Simulation summary

Calculations on HfHNF(ads) → HfHN(ads) + F(ads) on HfN(100) with mixed Hf/N termination with rev-vdW-DF2 yield a TS Hf···F distance (bond cleavage) of 3.64 angstrom, a rigid-slab imaginary frequency at the first-order saddle point, given as a positive number of 72 cm-1, a total net Bader charge of the adsorbed species in the TS geometry of -1.38 e and a change in forward activation energy on including zero-point energy of -0.02 eV.